Calculated properties

r2SCAN meta-GGA predicts that AgSCN (space group R3m) has a crystal density of 3.03 g/cm3, a formation energy ΔE_cp relative to the most competing phases of 294 meV atom⁻¹ and an atomisation energy per atom of 4.32 eV per atom. Experimentally, AgSCN (C2/c) has a density of 3.746 g/cm³.
HSE06 hybrid DFT gives TaMo2O6 (space group P4_2/mnm) an enthalpy of formation of -2.23 eV per atom.
r2SCAN meta-GGA predicts that a (0001) slab of Nb2Cu3Ga (space group P6_3/mmc) has a γ_surf of 1.95 J m⁻².
r2SCAN meta-GGA predicts that GdGaAl (space group P-6m2) has an enthalpy of formation of -0.63 eV per atom.
r2SCAN meta-GGA gives Ag8Cu8Hg7CoGe8S32 (space group I-4) a crystal density of 5.44 g/cm3, a formation energy ΔE_cp relative to the most competing phases of 12 meV atom⁻¹, an atomisation energy per atom of 3.27 eV per atom and a density of states at the Fermi energy of 0.00 per eV per atom.
r2SCAN meta-GGA predicts that Ba2MgSi2O7 (space group C2/c) has a mean atomic volume of 14.9 Å³/atom.
r2SCAN+D4 predicts that ZrTe3 (space group P2_1/m) has an interlayer sliding barrier of 1.80 meV/Å² and a sliding energy barrier (higher value if there are two interlayer gaps) of 1.80 meV/Å².
r2SCAN meta-GGA predicts that Zr5TaN6 (space group C2/m) has an enthalpy of formation of -1.78 eV per atom.
r2SCAN+rVV10 gives BaGa2SiS6 (space group P1) an enthalpy of formation of -1.24 eV per atom.
r2SCAN meta-GGA gives Cu2SiTeS2 (space group Cmc2_1) a calculated band gap E_g of 1.03 eV.
the study of a defect (r2SCAN+rVV10, against HSE06's band edges) gives the C interstitial in Bi3O2S3 (space group I4/mmm) a defect formation energy for a midgap Fermi level, minimized over the allowed atomic chemical potentials of 2.36 eV and a ΔE_f of the interstitial (E_F at mid-gap, μ of the pure element) of 1.77 eV.
r2SCANh predicts that Sr20Au7AlO32 (space group I-42m) has an enthalpy of formation of -2.27 eV per atom.
r2SCAN meta-GGA predicts that the (010) surface of TmYPd (space group Pnma) has a γ_surf of 1.17 J m⁻².
r2SCAN meta-GGA predicts that Cu2BeGeS4 (space group I-42m) has a mean atomic volume of 17.2 Å³/atom.
HSE06 hybrid DFT gives a neutral O vacancy in Ba3Ga3NbSi2O14 (space group P321) (O-rich) an energy of formation of 4.63 eV.
r2SCAN+rVV10 gives AgIn3Sb2Te2 (space group P-4m2) a crystal density of 5.79 g/cm3, a formation energy ΔE_cp relative to the most competing phases of 12 meV atom⁻¹ and an atomisation energy per atom of 2.97 eV per atom.